Computed values

Q: What does MS2 give for LaTaO4 (space group C2/c) (remark: doubtful: it includes the strain energy of another functional's geometry)?
A: The formation energy is -3.39 eV/atom.

Task: estimate the GAM result for a neutral Zr-on-In antisite in Zr2PdNi3In2 (space group P-4m2) (32-atom cell, from the pure elements) (remark: doubtful: it includes the strain energy of another functional's geometry).
Answer: E_form 1.11 eV

Q: What does SevenNet-0 (machine-learned potential) give for Cu substituting for Co (next to 12 Co) in IrCo7 (space group Fm-3m) (1 in 28)?
A: The substitutional energy is 0.25 eV.

Task: estimate the HSE06 hybrid DFT result for neutral Ga(Fe) in tetragonal Ga4Fe4Y3 (space group I-42m, no. 121) (supercell size: 33 atoms).
Answer: density of states N(E) averaged over approximately E_F ± 0.4 eV 0.319 states/eV per atom, near-E_F spin polarization -14.62 % and maximum local spin moment 2.999 Bohr magnetons

Task: estimate the DFT (PBEsol) result for the (11-20) surface of Co5Pd (space group P-3m1) (7.6 Å film).
Answer: density of states N(E) averaged over approximately E_F ± 0.2 eV 1.031 states/eV per atom, near-E_F spin polarization -72.79 % and maximum local spin moment 1.952 Bohr magnetons

Task: estimate the PET-OMat-S (machine-learned potential) result for the (100) surface of orthorhombic Au2PdTi (space group Pmmn, no. 59) (9.4 Å thick layer).
Answer: surface energy γ 1.24 J/m²

Q: What does DFT (PBEsol) give for a neutral Sn vacancy in MnFe2Sn (space group R-3m) (32-atom cell, from the pure elements) (remark: doubtful)?
A: The E_form is 1.71 eV.

Task: estimate the HSEsol result for the (100) surface of Sc2MnRh3 (space group Cmmm) (4.4 Å film).
Answer: density of states N(E) averaged over approximately E_F ± 0.2 eV 0.351 states/eV per atom, near-E_F spin polarization -23.49 % and maximum local spin moment 4.450 Bohr magnetons

Task: estimate the DFT (PBEsol) result for hexagonal Al3Ga2RuSc3 (space group P-62m, no. 189).
Answer: minimum optical phonon frequency ω_min at the Γ point (imaginary modes negative) 134.5 cm^-1

Task: estimate the r2SCAN meta-GGA result for TaMo3C4 (space group Pm-3m).
Answer: formation energy -0.10 eV/atom

Task: estimate the HSE06 hybrid DFT result for the (10-11) surface of trigonal Mg2SrP2O8 (space group P-3, no. 147) (7.8 Å thick layer).
Answer: IP 7.50 eV

Q: What does r2SCAN meta-GGA give for Al(Fe) in cubic ZnPdRhFe (space group F-43m, no. 216) (1-in-8 replacement)?
A: The density of states N(E) averaged over approximately E_F ± 0.4 eV is 0.519 states/eV per atom, the near-E_F spin polarization is -57.72 %, the total spin magnetic moment of the cell is 28.64 Bohr magnetons and the maximum local spin moment is 3.449 Bohr magnetons.

Q: What does r2SCAN meta-GGA give for the (11-20) surface of rhombohedral AlPt2Ba2 (space group R-3m, no. 166) (8.7 Å thick layer)?
A: The mean nearest-neighbor separation is 2.735 angstrom, the slab thickness d between the centres of the outermost atoms is 7.417 angstrom and the shortest nearest-neighbor distance is 2.505 angstrom.

Q: What does HSEsol give for a (10-10)-oriented film of Ir3Mg2Sb (≈8-Å-thick layer with the outermost Mg substituted by Cd, indices in the ordered crystal's lattice basis)?
A: The calculated bandgap energy is 0.00 eV.

Task: estimate the MACE-MPA-0 (machine-learned potential) result for the (100) surface of tetragonal ReCs3O4 (space group I-42m, no. 121) (10.1 Å thick layer).
Answer: surface energy γ 0.27 J/m²

Task: estimate the SCAN+rVV10 result for the (100) surface of tetragonal AlCuFe (space group P4/nmm, no. 129) (5.8 Å thick layer).
Answer: net spin moment 0.93 Bohr magnetons per atom

Q: What does HSE06 hybrid DFT give for neutral Mo(Ir) in cubic CuIrMo6 (space group Pm-3, no. 200) (supercell size: 32 atoms)?
A: The density of states N(E) averaged over approximately E_F ± 0.4 eV is 0.752 states/eV per atom.

Task: estimate the r2SCAN meta-GGA result for the (110) surface of magnesium metasilicate post-perovskite (space group Cmcm, no. 63) (5.2 Å thick layer).
Answer: conduction band minimum below the vacuum level 2.72 eV

Q: What does OFR2 give for Ni substituting for Bi (next to 3 S) in Bi3Te2S (space group P-3m1) (1 in 18) (remark: doubtful: the moment doesn't fit the electron count, so bands are partly filled on this k-mesh)?
A: The total spin magnetic moment of the cell is 1.222 Bohr magnetons and the maximum local spin moment is 1.234 Bohr magnetons.

Q: What does DFT-LDA give for a neutral Si vacancy (site 2 of 9) in SnSi3 (space group Pm) (24-atom cell, Si-rich) (remark: doubtful: it includes the strain energy of another functional's geometry)?
A: The E_form is 1.34 eV.

Q: What does DFT (PBEsol) give for the (100) surface of tetragonal K2RbH2F (space group I4/mmm, no. 139) (7.9 Å thick layer)?
A: The IP is 3.23 eV.

Task: estimate the SevenNet-l3i5+D3(BJ) (machine-learned potential) result for triclinic Al4In4As5PSb2 (space group P1, no. 1).
Answer: polycrystalline longitudinal elastic wave velocity v_l 4.329 km s⁻¹, S-wave velocity of the polycrystalline material 2.192 km s⁻¹ and elastic Debye temperature θ_D 245.0 K

Q: What does revM06 give for Hf(Sr) (8-fold site) in β-distrontium silicate (1-in-8 replacement)?
A: The calculated widest DOS gap near the Fermi level E_F is 5.333 eV, the calculated HOMO-LUMO energy gap ΔE_HL is 2.511 eV and the total spin magnetic moment of the cell is 2 Bohr magnetons.

Task: estimate the r2SCAN meta-GGA result for N(P) in a sheet of CrPO5 (1-in-4 replacement).
Answer: calculated widest DOS gap near the Fermi level E_F 1.840 eV and calculated HOMO-LUMO energy gap ΔE_HL 1.840 eV

Task: estimate the HSE06 hybrid DFT result for the (001) surface of Sc3Zn4Al2 (space group C2/m) (7.3 Å film).
Answer: calculated bandgap energy 0.00 eV

Q: What does rSCAN give for As(Si) (next to 3 Ge and 1 Si) in monoclinic SnGe7Si4 (space group Pm, no. 6) (As doping level: 25%)?
A: The calculated HOMO-LUMO energy gap ΔE_HL is 0.000 eV.

Task: estimate the HSE06 hybrid DFT result for the (101) surface of tetragonal GaPt3 (space group I4/mcm, no. 140) (9.0 Å thick layer) (remark: doubtful: it includes the strain energy of another functional's geometry).
Answer: surface energy γ 1.66 J/m²

Q: What does DFT (PBEsol) give for neutral Se(Pb) (site 2 of 2) in monoclinic Pb3SSe2 (space group C2/c, no. 15) (36-site supercell, all Δμ = 0 relative to the elemental phases)?
A: The E_form is 2.22 eV.

Task: estimate the DFT-LDA result for the (110) surface of orthorhombic V3C (space group Cmcm, no. 63) (8.4 Å thick layer) (remark: doubtful: it includes the strain energy of another functional's geometry).
Answer: surface energy γ 3.80 J/m²

Task: estimate the HSE06 hybrid DFT result for a neutral Te vacancy (site 1 of 4) in CdZn4SeTe4 (space group Cm) (30-atom cell).
Answer: calculated widest DOS gap near the Fermi level E_F 0.871 eV and calculated HOMO-LUMO energy gap ΔE_HL 0.871 eV

Task: estimate the rVV10 result for triclinic B4TeSe3S4 (space group P1, no. 1).
Answer: mean atomic volume 23.5 Å³/atom

Q: What does DFT (PBEsol) give for neutral V(Si) (next to 3 Rh, 1 Si and 5 Y) in triclinic RhY3Si3 (space group P-1, no. 2) (28-site supercell, all Δμ = 0 relative to the elemental phases)?
A: The E_form is 2.91 eV.